Calculated properties

Calculations on the H_i-C_N complex in boron nitride (BN) (F-43m) (charge -1, spin 1/2, about Cs symmetry, nucleus: N with 1 H at 1.04 Å and 3 B at 1.53 Å, 2.38 Å from the atom with the most spin) with hybrid DFT (HSE06) (remark: this charge is never the stable one) yield a ¹⁴N isotropic hyperfine coupling constant of 38.4 MHz, a ¹⁴N anisotropic hyperfine constant b (A∥ = a + 2b) of 3.57 MHz, a spin density integrated over the atom's Voronoi cell of 0.060 electrons, a net s-electron spin within the atom's projector augmented-wave sphere of 0.012 electrons and a local p-channel spin population (PAW-sphere projection) of 0.042 electrons.